Calculated properties

When the reaction CH2NH* → CHNH* + H* on D023-ZrAl3(110) is calculated with non-spin-polarized r2SCAN+rVV10//rev-vdW-DF2 (remark: the same calculation in rev-vdW-DF2 missed its lab check; these minima needn't be the lowest), the forward barrier from the local minimum just before the transition state is 0.801 eV and the reverse barrier from the local minimum just after the transition state is 0.200 eV.